Simulation summary

the reaction Ni(CH2CHCH2)Cp(g) → Ni(s) + CpH(g) + 1/3 CH3CHCH2(g) + C2H2(g) by CCSD(T) with measured sublimation enthalpies → reaction enthalpy at 298 K 1.77 eV
reaction Ir(hfac)(CO)2(g) + 1/2 BH3(g) → Ir(s) + 1/2 BH2OC(CF3)(CHC(CF3)(O))(g) + 1/2 Hhfac(g) + 2 CO(g), Hhfac: hexafluoroacetylacetone (enol), hfac: hexafluoroacetylacetonate by ωB97M-V with measured sublimation enthalpies (remark: this method missed its lab check) → reaction enthalpy at 298 K -0.31 eV
reaction of W(C6H6)2 gas with 6 (CH3)2NNH2 gas to form solid tungsten, 6 CH3NCH2(g), 6 HCN(g) and 6 CH4(g) by ωB97M-V with measured sublimation enthalpies (remark: this method missed its lab check) → reaction enthalpy at 298 K -0.26 eV
the reaction MoO2Cl2(g) + 10 SiHCl3(g) → MoSi2(s) + 8 SiCl4(g) + 3 H2(g) + 2 H2O(g) by ωB97M(2) with measured sublimation enthalpies and rev-vdW-DF2's formation energy of the solid (remark: the same calculation in ωB97M-V missed its lab check) → reaction enthalpy at 298 K -3.20 eV
reaction 1/2 [ScBr3]2(g) + 5/4 Si2H6(g) → ScSi(s) + 3/2 SiBr2(g) + 15/4 H2(g) by ωB97M-V with measured sublimation enthalpies and rev-vdW-DF2's formation energy of the solid (remark: this method missed its lab check) → reaction enthalpy at 298 K 2.80 eV
reaction Al(C2H5)3(g) + 1/3 [CuI]3(g) → Cu(s) + Al(C2H5)2I(g) + 1/2 C2H4(g) + 1/2 C2H6(g) by CCSD(T) with measured sublimation enthalpies → reaction enthalpy at 298 K -0.61 eV
reaction Ru(dmbd)(CO)3(g) + 2 CH3CH2OH(g) → Ru(s) + 2 CH3CHO(g) + 2 CH3CCH(g) + 3 HCHO(g), dmbd: 2,3-dimethylbutadiene by ωB97M-V with measured sublimation enthalpies (remark: this method missed its lab check) → reaction enthalpy at 298 K 6.26 eV
reaction 5 MoOCl4(g) + 26 SiH3Cl(g) → Mo5Si3(s) + 5 SiCl4(g) + 13 SiCl2(g) + 5 SiO(g) + 39 H2(g) by ωB97M-V with measured sublimation enthalpies and rev-vdW-DF2's formation energy of the solid (remark: this method missed its lab check) → reaction enthalpy at 298 K -1.63 eV
overall reaction TiI4 (g) + 2SiCl4 (g) + 6H2 (g) → TiSi2 (s) + 8HCl (g) + 4HI (g) by ωB97M(2) with measured sublimation enthalpies and rev-vdW-DF2's formation energy of the solid (remark: the same calculation in ωB97M-V missed its lab check) → reaction enthalpy at 298 K 8.36 eV
reaction Mo(N(CH3)2)4(g) + 4 N2H4(g) → Mo(s) + 8 HCN(g) + 16 H2(g) + 2 N2(g) by ωB97M(2) with measured sublimation enthalpies (remark: the same calculation in ωB97M-V missed its lab check) → reaction enthalpy at 298 K 6.39 eV
reaction NiCp(NO)(g) + 2 SiH4(g) → NiSi2(s) + 1/2 CpH(g) + 5/4 C2H4(g) + NH3(g) + H2O(g) by ωB97M-V with measured sublimation enthalpies and rev-vdW-DF2's formation energy of the solid (remark: this method missed its lab check) → reaction enthalpy at 298 K -5.97 eV
reaction Co(iPr-dad)2(g) + SiH3N(CH3)2(g) → CoSi(s) + iPr-dad(g) + CH3CH(CH3)NCCHNC(CH3)CH3(g) + CH3NCH2(g) + 3 H2(g), iPr-dad: 1,4-diisopropyl-1,4-diazabutadiene by ωB97M-V with measured sublimation enthalpies and rev-vdW-DF2's formation energy of the solid (remark: this method missed its lab check) → reaction enthalpy at 298 K 2.04 eV